## Lu2O2Se (P-3m1)
hybrid DFT (HSE06) results
calculated Eg (direct): 3.08 eV
mass density: 9.37 g/cm3

## KPtF6 (R-3)
hybrid DFT (HSE06) results
electronic band gap at the HSE06 level: 1.32 eV

## Rb2TaAgPo4 (Fddd)
r²SCAN+rVV10 results
volume: 39.5 Å3/atom

## SO3I2Cl (P-1)
HSE06+D3 results
calculated Eg (direct): 0.94 eV
mass density: 3.84 g/cm3
energy above the lowest-energy combination of other phases: 60 meV per atom

## Hg2OBr (C2/c)
r²SCAN+D4 results
volume: 25.1 Å3/atom

## Si2CNF (Pca21)
r²SCAN+rVV10 results
mass density: 2.95 g/cm3
energy above the lowest-energy combination of other phases: 64 meV per atom
E_coh: 6.00 eV per atom

## Ce2PtIn8 (P4/mmm)
DFT (PBE) results
mass density: 8.37 g/cm3
energy above the lowest-energy combination of other phases: -11 meV per atom
E_coh: 3.43 eV per atom
electronic density of states at the Fermi level N(EF): 1.14 per eV per atom

## Tl3TaTe4 (I-43m)
PBE0 results
calculated Eg (direct): 2.82 eV
mass density: 7.28 g/cm3

## Sr9Ni (R3m)
DFT (r2SCAN) results
mass density: 2.77 g/cm3
E_coh: 2.06 eV per atom

## Ge5As2Te (Imm2)
r²SCAN+rVV10 results
volume: 24.7 Å3/atom

## CsPt2ScTe6 (P-31m)
r²SCAN+rVV10 results
magnetization M: 0.00 μB per atom

## Lu3Pt3AlSi2 (P-62m)
DFT (PBE) results
formation energy per atom: -1.12 eV per atom

## MgBeF4 (I-4)
hybrid DFT (HSE06) results
volume: 19.4 Å3/atom

## Na2CuFeO4 (P21/m)
r²SCAN+U results
formation energy per atom: -1.49 eV per atom

## Na2LiVH6 (P21/c)
DFT (r2SCAN) results
volume: 10.3 Å3/atom

## TbMnC2 (Amm2)
DFT (r2SCAN) results
volume: 12.8 Å3/atom